Simulation summary

| Formula | Space group | Functional | Phonon energy ħω below which 50% of the resistivity ρ(77 K) arises [meV] |
|---|---|---|---|
| TaW3 | Immm | PBEsol with spin–orbit coupling | 19 |